Computed values

Within RPBE//rev-vdW-DF2, the reaction HCHO* → HCO* + H* on Ru(0001) precovered with 1.3 hfac per nm² (1.59 nm² cell, hfac: hexafluoroacetylacetonate) is found to have an activation energy (E_a) relative to the adsorbed reactant state of 0.12 eV and a reverse barrier height, E_b,rev, from products at infinite separation on the surface of 0.48 eV.
Within r2SCAN+rVV10//rev-vdW-DF2, the reaction Rh(EtCp)(cod)* → Rh(cyclo[CH2CH2CHCHCH2CHCHCH])(EtCp)* + H* on Rh(111) precovered with 7.6 O per nm² (1.57 nm² cell, cod: 1,5-cyclooctadiene) (remark: the same calculation in rev-vdW-DF2 missed its lab check on clean surfaces' barriers; includes a transfer of charge that depends on the cell, and is probably overstated; the layer has a lower arrangement that the search missed; the layer rearranges into a higher form than its reference, and a lower one may exist; the search may have missed a lower arrangement of the layer; the slab's lower magnetic state isn't used) is found to have an activation energy (E_a) relative to the adsorbed reactant state of 0.76 eV.
Within RPBE//rev-vdW-DF2, NH₃* → NH₂* + H* on Cp-precovered Ir(211) (1.6 Cp/nm²) (1.82 nm² of surface per periodic cell) is found to have an activation energy (E_a) relative to the adsorbed reactant state of 1.02 eV and a reverse barrier height, E_b,rev, from products at infinite separation on the surface of 1.62 eV.
(CH₃)₃CNH₂* dissociation to CH₃C(CH₂)(CH₃)NH₂* and H* on the Mo(110) surface with 2.3 preadsorbed EtCp ligands per nm² (1.75 nm² of surface per periodic cell) was studied in rev-vdW-DF2 (remark: this method missed its lab check on clean surfaces' barriers), where its activation energy (E_a) relative to the adsorbed reactant state equals 0.77 eV.